Compound, Symmetry, System, Method, Total energy with respect to the Imm2 configuration with 40% unlike-atom pairs [meV atom⁻¹]
Cd₄ZnSe₃STe, C2, Imm2 order with 20% unlike pairs, HSE, 1.326